Relaxed structures from a DFT study of the recoil ejection of HfF3 from the surface of a rearranged form of fluorinated monoclinic HfO2(-111), with F, then modified (O replaced by 2 F: 0.8 per nm²)

They can include metastable forms, forms that only their symmetry keeps from distorting, and reference structures, such as a clean host or a free molecule. Many lattices were held, and may come from another functional. Learned potentials proposed many of the starting structures, and made any amorphous part.

A slab (50 F, 36 Hf and 47 O atoms), relaxed in r2SCAN with the first 48 atoms held:
133
Lattice="11.8704 0 0 -4.9449 11.0328 0 0 0 27.1" pbc="T T F"
F 9.338 1.95 2.002
F 3.736 5.632 2
F -1.868 9.308 2
F 6.496 1.331 2.55
F 0.893 5.012 2.549
F 7.156 8.689 2.55
F 2.478 2.904 2.79
F 8.741 6.584 2.793
F 3.136 10.257 2.793
F -0.059 2.375 2.91
F 6.208 6.051 2.912
F 0.603 9.726 2.913
F 7.902 3.656 3.112
F 2.297 7.333 3.113
F -3.308 11.009 3.113
F 10.588 0.273 3.436
F 4.982 3.952 3.436
F -0.624 7.63 3.437
O 4.238 0.622 3.831
Hf 9.644 2.478 3.787
O -1.368 4.301 3.831
Hf 4.039 6.155 3.787
O 4.898 7.978 3.832
Hf -1.566 9.832 3.786
Hf 6.326 0.195 4.047
Hf 0.721 3.875 4.045
Hf 6.986 7.552 4.046
Hf 3.796 2.488 4.232
Hf -1.809 6.166 4.234
Hf 4.457 9.844 4.234
F 8.348 0.873 4.5
F 2.743 4.551 4.499
F -2.862 8.229 4.502
Hf 0.484 0.349 4.714
Hf 6.749 4.027 4.713
Hf 1.143 7.705 4.713
F 1.806 2.053 4.871
O 5.873 2.157 4.941
F 8.072 5.729 4.874
O 0.267 5.835 4.941
F 2.467 9.407 4.875
O 6.533 9.512 4.942
O -0.677 2.062 5.205
O 5.588 5.74 5.205
O -0.017 9.419 5.206
O 8.494 3.226 5.455
O 2.889 6.904 5.455
O -2.716 10.583 5.456
O 3.805 2.867 6.205
O -1.796 6.591 6.16
O 4.456 10.258 6.171
O 6.607 0.192 6.482
O 0.977 3.839 6.466
O 7.245 7.56 6.519
O 0.212 0.282 6.784
O 6.468 3.928 6.809
O 0.86 7.616 6.788
Hf 5.528 1.941 7.025
Hf -0.114 5.626 7.033
Hf 6.136 9.335 7.1
Hf -0.321 2.273 7.24
O 4.24 0.421 7.288
O -1.39 4.079 7.276
Hf 5.951 5.993 7.311
O 4.838 7.771 7.252
Hf 0.366 9.64 7.271
Hf 8.53 3.514 7.514
Hf 2.903 7.15 7.518
Hf -2.669 10.871 7.527
O 9.611 1.7 7.563
O 4.009 5.319 7.552
O -1.536 9.043 7.578
Hf -2.881 7.518 7.734
Hf 8.372 0.077 7.774
Hf 2.677 3.81 7.76
O 8.046 5.545 7.978
O 1.715 1.858 8.081
O 2.372 9.191 8.082
O 1.57 5.565 8.231
O -3.938 9.336 8.24
O 7.208 1.938 8.3
F -1.194 6.459 8.538
O 5.121 10.246 8.611
F 4.482 2.816 8.671
F -0.329 2.579 9.307
O 6.014 6.361 9.307
F 0.418 10.121 9.34
O 3.227 7.186 9.547
O 8.771 3.685 9.621
O -2.281 10.989 9.587
O 2.395 3.71 9.819
O -3.25 7.42 9.759
O 7.954 0.008 9.864
F 0.777 7.489 9.88
Hf 7.85 5.592 10.098
Hf 1.528 1.648 10.242
F 6.318 3.888 10.151
O 0.208 0.065 10.264
Hf 2.197 8.983 10.259
Hf 7.572 1.994 10.418
F 6.365 8.7 10.407
F -0.136 4.824 10.46
Hf -3.478 9.409 10.52
Hf 1.861 5.676 10.578
Hf 5.164 10.674 10.64
O 5.678 1.522 10.892
Hf 4.889 7.101 10.898
O 9.598 1.563 10.978
Hf 4.433 3.363 11.028
O 4.026 9.029 11.007
F -1.457 9.109 11.03
O 3.933 5.345 11.075
O 3.211 1.839 11.316
Hf -1.549 3.475 11.312
Hf 4.231 0.025 11.383
F 9.395 5.362 11.408
F 0.286 2.467 11.632
F 6.671 6.058 11.641
F 1.085 9.896 11.669
F 2.229 7.396 11.762
F -2.868 10.852 11.932
F 8.045 3.194 11.963
F 1.593 4.898 12.28
F 7.908 8.604 12.305
F 5.82 10.322 12.531
F 5.015 3.501 12.789
F 5.281 7.676 12.797
F 4.38 0.094 13.23
F -1.456 3.622 13.155
Hf 6.573 8.911 14.044
F -4.088 10.224 14.635
F 7.277 7.359 14.836
F 5.078 9.312 15.11
